DFT results

r2SCAN meta-GGA run on Ta3C2 (R-3m, No. 166) finished: calculated bandgap energy = 0.00 eV